DFT results

Within G0W0 with the Bethe-Salpeter equation (from r2SCAN), Rb2Ac2SeS3 in R3m is found to have a lowest direct excitonic transition energy from G₀W₀ and the Bethe–Salpeter equation of 3.97 eV and a theoretical electron–hole binding energy counted in the optical gap E_opt of 0.47 eV. Cs3Ag3BiAs in R3m was studied in r2SCAN+rVV10, where its shear modulus G equals 7.5 GPa and its elastic modulus (E) equals 19.9 GPa.